DFT results

| Compound | Symmetry | System | Method | Distance from the Sr atom to its nearest neighbour, Te (charge -1) [Å] | Displacement of the Sr atom from the lattice site (charge -1) [Å] |
|---|---|---|---|---|---|
| BiSbTe3 | P2/m, no. 10 | substitutional strontium on the antimony site, atomically ordered alloy | r2SCAN+rVV10 | 3.22 | 0.03 |